Compound & Functional & Remark & Result \\
\hline
elementary step MoOCl* + * → MoO* + Cl* on Mo(111) & harmonic transition-state theory on r2SCAN+rVV10//rev-vdW-DF2 & the same calculation in rev-vdW-DF2 missed its lab check on barriers & log₁₀ of the forward rate constant k$_{f}$ (s⁻¹) at 200 °C 8.9; log₁₀ of the forward rate constant k$_{f}$ (s⁻¹) at 300 °C 9.6; log₁₀ of the forward rate constant k$_{f}$ (s⁻¹) at 400 °C 10.1; log10 of the backward rate constant in site⁻¹ s⁻¹ at 300 °C and unit coverages 9.6 \\
the reaction MoOCl3* → MoOCl2* + Cl* on Si-terminated tetragonal MoSi2(112) & harmonic transition-state theory on r2SCAN+rVV10//rev-vdW-DF2 & the same calculation in rev-vdW-DF2 missed its lab check on barriers; it probably has a faster way to split & log₁₀ of the forward rate constant k$_{f}$ (s⁻¹) at 200 °C 12.3; log₁₀ of the forward rate constant k$_{f}$ (s⁻¹) at 300 °C 12.3; log₁₀ of the forward rate constant k$_{f}$ (s⁻¹) at 400 °C 12.3; log10 of the backward rate constant in site⁻¹ s⁻¹ at 300 °C and unit coverages 2.2; log10 of the fraction of gas-phase collisions with the surface that lead to reaction at 300 °C 0.0 \\
decomposition of chemisorbed or physisorbed CH$_{3}$C(CH$_{3}$)NCCHN to surface-bound CH$_{3}$C(CH$_{2}$)NCCHN and H on Al/Co-terminated CoAl(110) & harmonic transition-state theory on rev-vdW-DF2 & this method missed its lab check on barriers & log₁₀ of the forward rate constant k$_{f}$ (s⁻¹) at 200 °C 5.1; log₁₀ of the forward rate constant k$_{f}$ (s⁻¹) at 300 °C 6.5; log₁₀ of the forward rate constant k$_{f}$ (s⁻¹) at 400 °C 7.4; log10 of the backward rate constant in site⁻¹ s⁻¹ at 300 °C and unit coverages 4.7 \\
reaction between surface-bound Ta(CH$_{3}$O)$_{2}$ and one hydrogen adatom to give Ta(CH$_{3}$O) and CH$_{3}$OH, both adsorbed, on the N-terminated (10$\bar{1}$1) face of epsilon-phase TaN & harmonic transition-state theory on r2SCAN+rVV10//rev-vdW-DF2 & the same calculation in rev-vdW-DF2 missed its lab check on barriers; the saddle is only one stage's, and another may be higher; DFT didn't follow the whole path & log10(k$_{f}$/s⁻¹) at 200 °C, per site at unit coverages -19.2; log10(k$_{f}$/s⁻¹) at 300 °C, per site at unit coverages -13.3; log10(k$_{f}$/s⁻¹) at 400 °C, per site at unit coverages -9.2; log10 of the backward rate constant in site⁻¹ s⁻¹ at 300 °C and unit coverages 3.2 \\